Task: estimate the r2SCAN meta-GGA result for Ta3Sb(PO4)6 (R3, rhombohedral) (remark: signs depend on the cell's orientation).
Answer: optical-phonon contribution to the Pockels tensor element r33 -1.75 pm/V, optical-phonon contribution to the Pockels tensor element r41 0.66 pm/V, optical-phonon contribution to the Pockels tensor element r51 -0.79 pm/V, optical-phonon contribution to the Pockels tensor element r22 -0.25 pm/V, optical-phonon contribution to the Pockels tensor element r13 -0.66 pm/V and optical-phonon contribution to the Pockels tensor element r11 -0.47 pm/V